Calculated properties

| compound | symmetry | system | method | cubic forces at classical thermal displacements percent of harmonic | four phonon percent of heat carrying phonons scattering | tunnelling percent of conductivity |
|---|---|---|---|---|---|---|
| NaBa3NbO6 | R-3c | absolute temperature 300 K | r²SCAN | 18 | 6 | 10 |